In the lab, NiBa2F6 (tetragonal, I4/mmm) shows an ordered moment of 1.9 μB (for Ni, 4.2 K). With HSE12s, we obtain for NiBa2F6 (P-3m1) a highest spin magnetic moment among all atomic sites of 1.819 Bohr magnetons. Calculations on a (110)-oriented film of GaN (≈8 Å thick, Ga → Sc substitution at the outermost Ga sites) with PBEsol+SOC yield an electron affinity of 2.5 eV.